DFT results

According to r2SCAN+rVV10, cubic Hf6 N1 Zn6 (space group No. 227) has a bulk elastic modulus of 134 GPa.